We ran LAK ΔSCF on r2SCAN geometries on a Ti atom (bonded to 1 O at 1.92 Å, 4 N at 1.94 to 2.13 Å and 1 F at 2.33 Å; bonded to the added F; in the electrode's outer plane) at F on N's site (in the electrode's outer plane) in a stack of m-phase HfO2(010) film between TiN(001) contacts with 3.7 added oxygen atoms per square nanometer (remark: atoms' shifts narrowly missed their lab check; one small model of the interface) and found that its defect-induced shift in the Ti 2p binding energy of the same atom is -0.20 eV.
We ran r2SCAN ΔSCF on a vacancy of O in rutile TiO2 (P42/mnm) (charge +2, atom: Ti with 5 O at 1.78 to 1.93 Å, 2.3 Å from the defect) (remark: such values missed their lab check, which had only other elements) and found that its Ti 2p core-level shift relative to the perfect crystal is -0.30 eV, its initial-state Ti 2p binding-energy shift with respect to the pristine crystal is -0.43 eV and its screening contribution to the Ti 2p binding-energy shift with respect to the pristine crystal is 0.13 eV.
We ran PBEsol ΔSCF on r2SCAN geometries on a Ti atom (bonded to 3 N at 2.06 to 2.14 Å, 1 C at 2.08 Å and 2 O at 2.14 to 2.23 Å; bonded to the added C; in the electrode's outer plane that the polarization points towards) at interstitial C (1.4 Å outside the electrode's outer plane that the polarization points towards) in a stack of orthorhombic Hf0.5Zr0.5O2 thin film between (111)-oriented TiN electrodes, with 5.6 additional oxygen atoms per square nanometer (remark: atoms' shifts narrowly missed their lab check; one small model of the interface; the oxide has a head-to-head domain wall; includes a wider rearrangement of the stack) and found that its defect-induced shift in the Ti 2p binding energy of the same atom is -0.12 eV, its Ti 2p binding-energy shift excluding final-state screening, vs. the same atom with no defect is -0.28 eV and its final-state term of ΔEB(Ti 2p) relative to the same atom in the defect-free model is 0.16 eV.
We ran PBEsol ΔSCF on r2SCAN geometries on a Ti atom (bonded to 5 N at 1.96 to 2.16 Å and 1 O at 2.16 Å; bonded to the added O; 2.2 Å into the electrode from the electrode's outer plane) at O on N's site (4.3 Å into the electrode from the electrode's outer plane) in a stack of m-phase ZrO2(010) film between TiN(001) contacts with 5.5 added oxygen atoms per square nanometer (remark: atoms' shifts narrowly missed their lab check; one small model of the interface) and found that its defect-induced shift in the Ti 2p binding energy of the same atom is 0.09 eV, its Ti 2p binding-energy shift excluding final-state screening, vs. the same atom with no defect is 0.19 eV and its final-state term of ΔEB(Ti 2p) relative to the same atom in the defect-free model is -0.10 eV.